First-principles data

a free-standing (001) film of 6 cation layers cut from antipolar orthorhombic (Pbca) HfO2 (indexed on a 10.0 × 5.2 × 5.0 Å cell, with 2 × (O replaced by 2 F) on each face per 52 Å² cell) was studied in one-shot HSE06 on r²SCAN+rVV10 orbitals and geometries (remark: not checked against measurements; the k-mesh can miss a band edge), where its mean IE of the two faces equals 9.80 eV, its electron affinity χ (two-surface average) equals 3.69 eV and its computed E_g (counting any surface states) equals 6.12 eV.

a vacuum-separated ZrO₂ (010) slab containing 4 cation planes and constructed from the non-centrosymmetric orthorhombic structure (space group Pca2_1) (polar axis along c, in-plane lattice parameters relaxed, areas refer to the as-cut cell, clean surfaces) was studied in HSE06 on r²SCAN+rVV10 geometries (remark: not checked against measurements; the k-mesh can miss a band edge), where its mean IE of the two faces equals 8.20 eV, its electron affinity χ (two-surface average) equals 3.10 eV and its computed E_g (counting any surface states) equals 5.10 eV.

Within HSE06 on r²SCAN+rVV10 geometries, a vacuum-separated Hf₀.₅Zr₀.₅O₂ (001) slab containing 6 cation planes and constructed from the non-centrosymmetric orthorhombic structure (space group Pca2_1) (polar axis: c, cation order: alternating Hf/Zr planes, in-plane lattice: relaxed, areas: as cut, adsorbates: none, face labels: by as-cut polarization) (remark: not checked against measurements; the film left that phase as it relaxed, and what it became depends on the search; the k-mesh can miss a band edge) is found to have an ionization energy I at the face with positive polarization charge of 9.09 eV, a VBM depth below the vacuum level of the negative polar face of 9.08 eV, an electron affinity χ of the positively poled surface of 3.13 eV, an electron affinity of the negative polar surface of 3.12 eV and a computed E_g (counting any surface states) of 5.97 eV.